Simulation summary

According to HSE06-D3(BJ)//r²SCAN+rVV10 with a CCSD(T) cluster correction, the etch step (*O)2SiF2 + HBr(g) → (*O)SiBrF2 + *OH (HBr breaking the Si-O back bond) on α-quartz SiO2(0001) with 9.7 geminal silanols per nm² (1.44 nm² cell) (remark: r2SCAN+rVV10 missed its lab check on barriers) has an energy barrier from the adsorbed reactants to the transition state of 1.95 eV, a barrier height relative to the separated reactants of 1.44 eV and an energy barrier for the reverse reaction of 0.64 eV.